Calculated properties

H-terminated Ge(100)-(2×1) (one H per dimer atom), etch step (*Ge)2(*GeH)GeH + HF(g) + H2O(g) → (*Ge)2GeHF + *GeH2 + H2O(g) (HF breaking the Ge-Ge dimer bond, with H2O as the proton's relay), A_cell = 1.28 nm²; r2SCAN+rVV10; final-state length of the newly formed Ge–F bond: 1.77 Å; final-state length of the newly formed Ge–H bond: 1.53 Å
a free-standing (111) film of 8 cation layers cut from polar orthorhombic (Pca21) ZrO2, polar axis c, bare; one-shot HSE06 on r2SCAN+rVV10 orbitals and geometries (remark: not checked against measurements; the k-mesh can miss a band edge); electron affinity from the bulk CBM at the positive polar surface: 1.28 eV; bulk-based EA of the negatively polarized surface: 3.84 eV
Mo(NH2)Cl3 adsorbed on Mo/N-terminated β-Mo2N(001); rev-vdW-DF2; total net Bader charge summed over the adsorbate atoms: -1.12 e; work function change upon adsorption at one adsorbate per 1.08 nm²: 0.01 eV; highest adsorbate normal-mode frequency (harmonic approximation): 3397 1/cm
hydrolytic cleavage of the yttrium–oxygen bond of the Y2O3 model compound Y(OH)2(H2O)-OY(OH)2(H2O) by H3O⁺ in aqueous acid, 3 more waters included explicitly, 1 mol dm⁻³ etchant, proceeds by hydrolysis; ωB97M-V/SMD//B3LYP-D4 (remark: this method missed its lab check; the change with temperature is unreliable; the metal has fewer neighbors than in many solids, so may react far more easily than its film; the metal may hold too few waters; ωB97M-V's barriers on metals are below measured ones; forms with a further bridge, which can be much lower, were left out); ΔG‡ at 80 °C (maximum rise in G from the reactants or any prior minimum): 57.1 kJ/mol; log₁₀(k_TST/s⁻¹) per bond (80 °C, [etchant] = 1 M): 4.4; ΔG‡ at 160 °C (maximum rise in G from the reactants or any prior minimum): 60.8 kJ/mol; log₁₀(k_TST/s⁻¹) per bond (160 °C, [etchant] = 1 M): 5.6
interstitial Cl in amorphous In-Ga-Zn oxide (In:Ga:Zn = 5:1:3), charge -1, as a chloride ion, with Cl bonded to Zn at 2.25 Å, In at 2.64 Å, Zn at 2.66 Å; r2SCAN (remark: a learned potential made the glass); highest harmonic wavenumber of the defect with the host atoms frozen: 299 1/cm; AIM charge q(Cl) of that atom: -0.68 e
Al–N(CH3)2 bond cleavage in Al(N(CH3)2)2Cl* giving Al(N(CH3)2)Cl* + N(CH3)2* on the Al termination of Al3Ta(110); harmonic transition-state theory on rev-vdW-DF2 (remark: this method missed its lab check on barriers); decadic logarithm of the forward rate coefficient in s⁻¹ at 200 °C: 3.1; decadic logarithm of the forward rate coefficient in s⁻¹ at 300 °C: 4.9; decadic logarithm of the forward rate coefficient in s⁻¹ at 400 °C: 6.2; log10 k_b (s⁻¹ per site, unit coverages) at 300 °C: 7.2; log10 of the reactive sticking coefficient at 300 °C: 0.0
SiClI_ads → SiI_ads + Cl_ads on silicon-terminated CoSi2(111); harmonic transition-state theory on RPBE//rev-vdW-DF2; decadic logarithm of the forward rate coefficient in s⁻¹ at 200 °C: 5.5; decadic logarithm of the forward rate coefficient in s⁻¹ at 300 °C: 6.8; decadic logarithm of the forward rate coefficient in s⁻¹ at 400 °C: 7.7; log10 k_b (s⁻¹ per site, unit coverages) at 300 °C: 6.0
La/Al co-substituted Sr4Ti3O10 (Ruddlesden-Popper phase, 1 La replacing Sr and 1 Al replacing Ti in 2 f.u.), space group C2, fully optimized lattice, most stable atomic arrangement found; PBEsol (remark: not checked against measurements; its symmetry isn't settled); lowest zone-centre optical mode frequency (34-atom cell, LO–TO splitting neglected): 22 1/cm; frequency of the hardest optical Γ mode in the 34-atom cell with no LO-TO correction: 828 1/cm